Simulation summary

Calculations on a surface O atom (bonded to 3 Ir; level with the surface's top heavy atom; one of 4 alike) of Ir(111), with a quarter layer of O in fcc hollows (2×2) with r2SCAN+rVV10 yield a shortest bond length O-Ir of 2.02 Å and a longest bond length O-Ir of 2.03 Å.